Crystal & Space group & Case & Theory & Remark & Substitutional energy [eV] \\
\hline
Li$_{2}$PtO$_{3}$ & No. 12 & Pb$_{\mathrm{Li}}$ (site 1 of 3), on 1 of 12 sublattice sites & PET-MAD-S 1.6 (machine-learned potential) & - & 3.9 \\
rhombohedral BaBiO$_{3}$ & - & Se$_{\mathrm{Bi}}$ (site 2 of 2), on 1 of 6 sublattice sites & r²SCAN+SOC & doubtful: it includes the strain energy of another functional's geometry & 0.7 \\
Ga$_{2}$Al$_{4}$N$_{3}$As$_{3}$ & No. 156 & Hg$_{\mathrm{Al}}$ (next to 4 As), on 1 of 12 sublattice sites & optB86b-vdW & doubtful: it includes the strain energy of another functional's geometry & 1.6 \\
Y$_{2}$Pt$_{3}$ZnGa$_{4}$ & No. 21 & Au$_{\mathrm{Pt}}$ (4-fold site), on 1 of 9 sublattice sites & HSE06 & - & 0.9 \\
Sr$_{2}$NiGe & No. 160 & Si$_{\mathrm{Ge}}$, on 1 of 7 sublattice sites & BLYP & doubtful: it includes the strain energy of another functional's geometry & 0.0 \\
Zr5TaN6 & Pm & S substituting for N (next to 1 Ta and 5 Zr), 1 in 12 & r²SCAN & - & 2.5 \\
Zr$_{2}$Ta$_{2}$WC$_{5}$ & No. 8 & Hf$_{\mathrm{Zr}}$ (site 2 of 2), on 1 of 6 sublattice sites & PBEsol & - & -0.1 \\
CdHg3ZnS5 & Cm & Ag substituting for Hg (site 3 of 3), 1 in 9 & LDA & doubtful: it includes the strain energy of another functional's geometry & 0.7 \\
SrAg$_{5}$ & No. 216 & Y$_{\mathrm{Sr}}$, on 1 of 4 sublattice sites & HSE06 & doubtful: it includes the strain energy of another functional's geometry & 0.0 \\
Ca$_{2}$IrNi$_{4}$Sb$_{3}$ & No. 21 & Fe$_{\mathrm{Ni}}$ (site 3 of 3), on 1 of 12 sublattice sites & PBEsol & - & 0.3 \\
CrMn$_{2}$Co & No. 225 & Fe$_{\mathrm{Co}}$, on 1 of 8 sublattice sites & BEEF-vdW & doubtful: it includes the strain energy of another functional's geometry & 0.2 \\
Pt$_{4}$Ni$_{2}$GeSi$_{2}$ & No. 6 & In$_{\mathrm{Si}}$ (site 2 of 2), on 1 of 8 sublattice sites & LDA & doubtful: it includes the strain energy of another functional's geometry & 2.2 \\
Pu$_{4}$As$_{3}$P & No. 221 & Zn$_{\mathrm{P}}$, on 1 of 4 sublattice sites & PBEsol & - & 3.1 \\
1T-ZrTe$_{2}$ & No. 164 & Pb$_{\mathrm{Zr}}$, on 1 of 9 sublattice sites & vdW-DF3-opt1 & - & 3.1 \\
Cu3K2RbAs2 & R-3m & P dopant on an As site (P_As), 1 out of 8 & r²SCAN+D3(BJ)-ATM & - & -0.1 \\
V$_{2}$Pd$_{3}$ & No. 139 & Ni$_{\mathrm{Pd}}$ (next to 4 Pd and 8 V), on 1 of 15 sublattice sites & r²SCAN+rVV10 & doubtful: it includes the strain energy of another functional's geometry & 0.2 \\
wurtzite BeO & - & H$_{\mathrm{O}}$, on 1 of 36 sublattice sites & HSE06 & doubtful: it includes the strain energy of another functional's geometry & 9.4 \\
Sn3Te4 & R-3m & Bi substituting for Sn (site 2 of 2), 1 in 12 & rVV10 & - & 0.1 \\
GeAs$_{2}$Te$_{4}$ & No. 166 & Cl$_{\mathrm{Ge}}$, on 1 of 4 sublattice sites & HSE06 & doubtful: it includes the strain energy of another functional's geometry & 0.8 \\
Y$_{3}$SbO$_{7}$ & No. 63 & Bi$_{\mathrm{Sb}}$, on 1 of 4 sublattice sites & PBEsol & - & 2.6 \\
Be$_{4}$CoAl & No. 216 & Ir$_{\mathrm{Co}}$, on 1 of 8 sublattice sites & r²SCAN & - & -1.6 \\
Zr4MoIn3 & P4/mmm & Hf substituting for Zr (13-fold site), 1 in 16 & r²SCAN & - & 0.0 \\
AuAg$_{5}$In$_{2}$ & No. 55 & Cd$_{\mathrm{Ag}}$ (site 3 of 3), on 1 of 20 sublattice sites & PET-OMat-S (machine-learned potential) & - & 0.1 \\
Ca$_{2}$In$_{3}$ & No. 43 & Mg$_{\mathrm{In}}$ (site 1 of 2), on 1 of 18 sublattice sites & HSE06 & - & 0.6 \\